DFT results

Q: What does DD-RSH-CAM give for hydrogen in an interstitial position (H_i) in Ba4Sb6O19 in I23?
A: The transition level above valence band (+1/0) is 4.23 eV and the transition level below conduction band (+1/0) is 0.05 eV.